Simulation summary

- hydrogen interstitial in melt-quenched amorphous InGaZnO4 (270 K/ps): HSE06 (relaxed in HSE06) (remark: a learned potential made the glass; not checked against measurements; the RPA puts such levels lower in energy) standard deviation over sites of the transition level (+1/-1, counting only the hydride at -1) 0.19 eV
- alpha-quartz SiO2 in P3221, Cu on Si's site, charge 0, spin 3/2, about C2 symmetry, nucleus: O with 2 Si at 1.61 Å, 4.25 Å from the atom with the most spin, mean of 2 alike: DD-PBE0 on HSE06 geometries isotropic ¹⁷O hyperfine coupling a -2.83 MHz, axial ¹⁷O hyperfine coupling b (A∥ = a + 2b) -0.85 MHz, quadrupole coupling eQVzz/h of ¹⁷O -5.48 MHz, net spin on the atom (in its Voronoi cell) 0.013 electrons